Ta₂PdSe₆ (C2/m, no. 12), neutral palladium on the tantalum site, 27-atom supercell; rev-vdW-DF2; density of states N(E) averaged over approximately EF ± 0.4 eV: 0.294 states/eV per atom
Sn2PtS3Se3, sheet; PBEsol (remark: doubtful); electron affinity: 4.71 eV
marcasite-type nickel diarsenide, (010) surface plane, 5.8 Å thick; PBEsol; mean nearest-neighbour distance: 2.303 angstrom; film thickness t from the outermost nuclear positions: 4.221 angstrom; minimum interatomic distance: 2.299 angstrom
InAlN2 (I-42d), (110) surface, 8.2 Å film; HSE06; electron affinity: 3.80 eV
TiSn3O8 (R-3); PBEsol; mean atomic volume: 10.7 A^3/atom
Zn₂Cd₂S₃Se (Amm2, no. 38); PBE; mean atomic volume: 23.8 A^3/atom
FePS3 (C2/m); MACE-MPA-0 (machine-learned potential) (remark: doubtful: it includes the strain energy of another functional's geometry); formation energy: -0.23 eV per atom
Sn₂GeSi₅ (Cm, no. 8); PBE; calculated occupied-unoccupied gap: 0.000 eV
SnGe3Si2N8 (Pm), neutral Ge vacancy (site 3 of 3), 28-atom cell; PBE+D3(BJ); cell spin magnetic moment: 4 Bohr magnetons; largest local spin magnetic moment μ_spin: 0.835 Bohr magnetons
CaH4CdO4, neutral H vacancy (site 2 of 2) in a sheet, 20-atom cell, from the pure elements; RPBE; defect formation energy: 2.78 eV
Li₂TaNbO₆ (R3, no. 146); HSE06@PBE; calculated energy band gap: 5.46 eV
GaAl₂AsSb₂ (Cm, no. 8), neutral vacancy on the antimony sublattice, 30-atom supercell; r²SCAN; cell spin magnetic moment: 0.997 Bohr magnetons; largest local spin magnetic moment μ_spin: 0.198 Bohr magnetons